PBEsol+SOC predicts that full-Heusler ZrCo₂Ga in Fm3̄m ((001) plane strained biaxially by +2%) has an average DOS within approximately ±0.2 eV of the Fermi level of 0.537 states/eV per atom, a max. atomic spin moment m_s of 0.555 Bohr magnetons and a maximum absolute m_orb over all atomic sites of 0.024 Bohr magnetons.